Simulation summary

Crystal & Space group & Case & Method & Remark & Result \\
\hline
RuNi$_2$Si$_6$ & Immm & (001) surface, 5.8-Å-thick slab & r2SCAN meta-GGA & doubtful: it includes the strain energy of another functional's geometry & surface energy γ 1.82 J m⁻² \\
Ag2ClBr & Imma & Cd substituting for Ag (next to 2 Br and 4 Cl), 1 in 16 & DFT (PBE) & - & ΔE$_{sub}$ -0.06 eV \\